DFT results

1. Mn2Ge (P63/mmc), Ga substituting for Ge, 1 in 12: PBEsol+DMFT maximum dynamically screened moment of a d shell in the paramagnetic state 2.648 Bohr magnetons, maximum instantaneous local moment of a d shell 3.028 Bohr magnetons
2. rhombohedral Mg-Rh-Al compound Mg2RhAl3 (R-3m): r²SCAN+rVV10 density of states within about 0.4 eV of the Fermi energy 0.322 states/eV per atom
3. Pt3PdSe8 (R-3m), sheet, 1 layer: rVV10 conduction band minimum below the vacuum level 4.93 eV
4. CrB-type NbB, (100) surface, film 8.2 angstroms in thickness: PBEsol surface energy σ 4.19 J/m^2
5. Ba3CaSn2O9 (P-3m1): r²SCAN+D3(BJ) density of states within about 0.4 eV of the Fermi energy 0.815 states/eV per atom
6. orthorhombic ordered Ge0.5Sn0.25Si0.25O2 (Imm2): PBEsol mean interatomic distance between tin and its 6 nearest neighbouring atoms 2.020 Å
7. cubic cesium sodium titanium bromide Cs2NaTiBr6 (Fm-3m): PBEsol single-crystal elastic constant C44 8.44 GPa, largest single-site spin moment (m_max) 0.880 Bohr magnetons, νH 0.272, longitudinal sound speed in the polycrystalline material 2.804 km/s, vt (polycrystal) 1.570 km/s, Debye temperature derived from elastic moduli 163.9 K
8. tetragonal rhodium nickel indium boride Rh2NiInB (P4/mmm): HSE03 V/N 13.0 A^3/atom
9. monoclinic AgCuAlGaSe4 (Pm): revTPSS theoretical electronic band gap 0.17 eV
10. TaNbVN3 (P3m1): HSE06 (remark: doubtful: it includes the strain energy of another functional's geometry) formation energy per atom -1.28 eV atom⁻¹
11. tetragonal Rh-Pd compound RhPd3 (I4/mmm), platinum-on-palladium substitution (Pt_Pd) (site 1 of 2), 1 out of 24: PBEsol density of states within about 0.4 eV of the Fermi energy 1.632 states/eV per atom, spin polarization around the Fermi energy -1.67 %, net μ_spin per cell 5.279 Bohr magnetons, largest single-site spin moment (m_max) 0.363 Bohr magnetons
12. rhombohedral VSe2H (R3m): PET-OMAD-S+D3(BJ) (machine-learned potential) lowest zone-centre optic mode frequency (negative when imaginary) 150.3 1/cm
13. orthorhombic Y2S2Te (Immm): SCAN theoretical electronic band gap 2.20 eV
14. rhombohedral ordered AlP0.4Sb0.6 (R3m), (11-20) surface, film 8.3 angstroms in thickness: HSE03 theoretical electronic band gap 1.31 eV
15. orthorhombic Fe-Pd compound Fe3Pd13 (Amm2), neutral palladium vacancy (V_Pd) (site 5 of 7), in the palladium-rich limit, using a cell of 32 atoms: HSE06 (remark: doubtful: it includes the strain energy of another functional's geometry) ΔEf 1.50 eV
16. CaIr2O6 (P-31m), (11-20) surface, 7.9 Å film: HSE06 largest single-site spin moment (m_max) 0.731 Bohr magnetons